Calculated properties

Compound; Symmetry; Theory; Calculated largest gap near EF [eV]; Calculated gap between the highest occupied and lowest unoccupied levels [eV]
monoclinic YScGa4N6; No. 8; WC; 2.698; 2.698
trigonal SnSi5C6; No. 156; LDA; 0.633; 0.633